First-principles data

formula  symmetry  system  method  result
stishovite (SiO2)  #136  under an applied pressure of 1.5 GPa  non-SCC DFTB (tight binding)  relative enthalpy ΔH vs. the Fd-3m polymorph 54.24 meV atom⁻¹
SnSi5C4Ge2  #156  -  GGA-PBE  volume 14.6 Å³/atom